CoNi5Al [I4mm]
functional: DFT-r2SCAN
net magnetization: 0.65 μB/atom